Calculated properties

compound & symmetry & functional & result \\
\hline
Na2Ce2TiSiO6(CO3)2 & P-1 & r2SCAN+U & nearest neighbours (C–O) 1.26 Å; nearest neighbours (Si–O) 1.62 Å; nearest neighbours (Ti–O) 1.93 Å; nearest neighbours (Na–O) 2.22 Å; nearest neighbours (Ce–O) 2.40 Å \\
Mg$_{14}$NiAlO$_{16}$ & Pmmm & r2SCAN+U & elastic constant (C44) 136 GPa; elastic constant (C55) 138 GPa; elastic constant (C66) 155 GPa \\
Tl$_2$YScTe$_4$ & P2/m & r2SCAN+rVV10 & electron effective mass 0.87 electron masses \\
Rb$_3$AgMg$_2$Cl$_8$ & P$\bar{3}$m1 & r2SCAN+rVV10 & electron effective mass 0.46 electron masses \\